MgNi2Al in Fm-3m by DFT (r2SCAN) → mass density 5.60 g/cm3, energy relative to competing phases 33 meV per atom, atomisation energy per atom 4.04 eV atom⁻¹, density of states at the Fermi energy 0.54 per eV per atom
KAl2GeAs in Pnma by r2SCAN+rVV10 → mass density 3.43 g/cm3, energy relative to competing phases 33 meV per atom, atomisation energy per atom 3.51 eV atom⁻¹
LiSH (lithium hydrosulfide) in P4/nmm by vdW-DF-cx → mass density 1.33 g/cm3, energy relative to competing phases 34 meV per atom [experiment: LiSH (P42/mmc): density 1.38 g/cm³]
Ba2HgSi in Fm-3m by DFT (r2SCAN) → mass density 6.14 g/cm3, energy relative to competing phases 70 meV per atom, atomisation energy per atom 2.79 eV atom⁻¹